First-principles data

When a Ti(0001) [P6<sub>3</sub>/mmc] contact on CaTiO<sub>3</sub>(100) [Pnma] is calculated with r²SCAN+rVV10 with HSE06 band edges (remark: this method failed a lab check: a barrier's change between two metals on one substrate), the Schottky barrier to the conduction band is 0.159 eV and the Schottky barrier to the valence band is 3.77 eV.
We ran r²SCAN+rVV10 on the SrF<sub>2</sub>(110) [Fm-3m]/Sr<sub>2</sub>Nb<sub>2</sub>O<sub>7</sub>(010) [Cmc2<sub>1</sub>] interface and found that its ideal work of separation is 1.31 J/m², its smallest cross-interface atomic separation is 2.49 Å and its interface dipole (ID) is -1.59 eV.
When F-43m AlSb(111)B on P63/mmc SrCuAs(0001), fit 2 is calculated with r²SCAN+rVV10 with HSE06 band edges, the valence band discontinuity ΔE<sub>v</sub> (positive if higher in AlSb) is -0.471 eV and the conduction band discontinuity ΔE<sub>c</sub> (positive if higher in AlSb) is 0.558 eV.
We ran r²SCAN+rVV10 on trigonal SrNiTeO<sub>6</sub> [P312] and found that its calculated minimum direct energy gap is 1.73 eV.